Simulation summary

the reaction In(O2CH)2(g) → In(O2CH)(g) + O2CH(g) was studied in ωB97M-V//ωB97X-D3(BJ) (remark: not checked against measurements), where its bond dissociation energy at 0 K equals 2.23 eV. the gas-phase dissociation CuH(vtms) → Cu(vtms) + H (vtms: vinyltrimethylsilane) was studied in r2SCAN-D4//ωB97X-D3(BJ) (remark: not checked against measurements), where its bond dissociation energy at 0 K equals 3.64 eV. the gas-phase dissociation BCl2(NEt2) → BCl2 + NEt2 was studied in r2SCAN-D4//ωB97X-D3(BJ) (remark: not checked against measurements), where its bond dissociation energy at 0 K equals 4.93 eV. Within PBE0-D3(BJ)//ωB97X-D3(BJ), the gas-phase dissociation PH2(NHtBu) → PH2 + NHtBu (remark: not checked against measurements) is found to have a bond dissociation energy at 0 K of 2.95 eV. Within B2GP-PLYP-D3(BJ)//ωB97X-D3(BJ), F atom loss from gaseous TiF2Cl to form TiFCl (remark: not checked against measurements) is found to have a bond dissociation energy at 0 K of 6.22 eV. Within PBE0-D3(BJ)//ωB97X-D3(BJ), the gas-phase dissociation nBuOH → nPr + CH2OH (parent molecule: 1-butanol) (remark: not checked against measurements) is found to have a bond dissociation energy at 0 K of 3.48 eV. Within ωB97M-V//ωB97X-D3(BJ), the gas-phase dissociation c-C4F6 → C4F5 (SMILES F[C]1C(F)=C(F)C1(F)F) + F (parent molecule: hexafluorocyclobutene) (remark: not checked against measurements) is found to have a bond dissociation energy at 0 K of 5.01 eV. the gas-phase dissociation SnCl3(OH) → SnCl3 + OH was studied in CCSD(T)//ωB97X-D3(BJ) (remark: not checked against measurements), where its bond dissociation energy at 0 K equals 3.72 eV. I atom loss from gaseous ScCl2I to form ScCl2 was studied in B2GP-PLYP-D3(BJ)//ωB97X-D3(BJ) (remark: not checked against measurements), where its bond dissociation energy at 0 K equals 3.90 eV. the gas-phase dissociation SeH(tBu) → Se(tBu) + H was studied in CCSD(T)//ωB97X-D3(BJ) (remark: not checked against measurements), where its bond dissociation energy at 0 K equals 3.24 eV. the gas-phase dissociation GeCl3(OMe) → GeCl3 + OCH3 was studied in B2GP-PLYP-D3(BJ)//ωB97X-D3(BJ) (remark: not checked against measurements), where its bond dissociation energy at 0 K equals 3.70 eV. Within ωB97M-V//ωB97X-D3(BJ), the gas-phase dissociation SiHCl2Br → SiHCl2 + Br (remark: not checked against measurements) is found to have a bond dissociation energy at 0 K of 3.96 eV. Within PBE0-D3(BJ)//ωB97X-D3(BJ), the gas-phase dissociation SiCpH → SiCp + H (remark: not checked against measurements) is found to have a bond dissociation energy at 0 K of 2.95 eV. the gas-phase dissociation W(CO)(PH3) → W(CO) + PH3 was studied in r2SCAN-D4//ωB97X-D3(BJ) (remark: not checked against measurements; a ground state's spin is unsure), where its bond dissociation energy at 0 K equals 1.49 eV. the gas-phase dissociation TaMeCl2 → TaMeCl + Cl was studied in r2SCAN-D4//ωB97X-D3(BJ) (remark: not checked against measurements; a ground state's spin is unsure), where its bond dissociation energy at 0 K equals 5.18 eV. Within B2GP-PLYP-D3(BJ)//ωB97X-D3(BJ), Br atom loss from gaseous GaH2Br to form GaH2 (remark: not checked against measurements) is found to have a bond dissociation energy at 0 K of 3.98 eV.